DFT results

[DFT (PBEsol)] rhombohedral SrLa2PbO6 (space group R-3): formation energy = -2.61 eV per atom
[LAK] alpha-Sn (space group Fd-3m): average DOS within approximately ±0.2 eV of the Fermi level = 0.036 states/eV per atom
[LAK] tetragonal BaAgAsO4 (space group P-42c): cell volume per atom = 21.7 Å³/atom
[r2SCAN+D3(BJ)] Mo2ReS4Se2 (space group Cm), -1.5% biaxial strain in the (001) plane: distance from selenium to the furthest atom in its first coordination sphere = 2.538 angstrom, lattice strain Δd/d_0 of the (001) planes = 0.618 %